Calculated properties

unsupported 8-cation-layer HfO$_2$ (210) slab cleaved from the antipolar Pbca phase, reference cell for hkl: 10.0 × 5.2 × 5.0 Å, adsorbate loading per face: 3 H$_2$O per 73 Å² by one-shot HSE06 on r2SCAN+rVV10 orbitals and geometries (remark: the same calculation in r2SCAN+rVV10 missed its lab check) -> surface energy (mean of both faces, relative to the crystal and free H2O at 0 K) 0.47 J/m², energy change from the bare film (per H2O taken up, negative if favorable) -1.792 eV
a free-standing (111) film of 8 cation layers cut from non-polar orthorhombic (Pbcn) Hf0.5Zr0.5O2, indexed on a 4.9 × 5.7 × 5.2 Å cell, Hf and Zr in alternate planes, bare by LDA on r2SCAN+rVV10 geometries (remark: not checked against measurements; it may have no barrier to the lower form; only metastable) -> surface energy (mean of both faces) 1.51 J/m², energy relative to the bulk monoclinic (P21/c) phase 478.8 meV per cation, magnitude of the difference between its faces' vacuum levels 0.23 eV
cubic titanium(III) nitride (TiN) (Fm-3m, #225), (221) slab, unreconstructed vicinal of Ti-terminated (111), edge termination second lowest in energy in PBEsol at midpoint chemical potentials, minimum coordination 2 (on Ti), Δn_N = −0.33 per period relative to crystal and terraces by RPBE on rescaled PBEsol geometries (remark: not checked against measurements) -> surface energy (chemical potentials midway between the pure elements' limits) 3.40 J/m²